{"formula": "Al solute atom at the [11̄0]-axis Σ11 symmetric tilt CSL boundary on the (113) plane of fcc Au", "case": "substituting for Au 2.5 Å from the boundary plane, one solute atom per 0.71 nm²", "xc": "r²SCAN", "remark": "this method missed its lab check", "segregation energy from a substitutional site in bulk Au (negative if bound) [eV]": -0.03}